At the DFT-HSE06 level, Na2CeNdSe4 (space group P2/m) (remark: 4f levels left out) shows a calculated least direct gap of 2.66 eV.
According to DFT-HSE06, Mg(OH)F (space group P2₁2₁2₁) has a calculated least direct gap of 7.74 eV and a calculated band gap with spin-orbit coupling of 7.70 eV.
At the DFT-HSE06 level, C4H8GeO8 (space group P21/c) shows a calculated least direct gap of 6.89 eV and a calculated band gap with spin-orbit coupling of 6.87 eV.
According to DFT-HSE06, C30H30CoN4O10 (space group P-1) has a calculated least direct gap of 2.73 eV.
At the DFT-HSE06 level, CdIn₄P₄S (space group R3m) shows a calculated least direct gap of 1.30 eV and a calculated band gap with spin-orbit coupling of 1.27 eV.
According to DFT-HSE06, cesium lithium hafnium sulfide (CsLiHfS₃) (space group Cmcm) has a calculated least direct gap of 2.67 eV, a calculated band gap with spin-orbit coupling of 2.46 eV and a calculated least direct gap with spin-orbit coupling of 2.64 eV.
According to DFT-HSE06, barium vanadium nitride (Ba₅VN₅) (space group C2/m) has a calculated least direct gap of 0.46 eV.
At the DFT-HSE06 level, barium strontium tungsten nitride (BaSr₂WN₄) (space group Pmn2₁) shows a calculated least direct gap of 3.15 eV, a calculated band gap with spin-orbit coupling of 3.10 eV and a calculated least direct gap with spin-orbit coupling of 3.13 eV.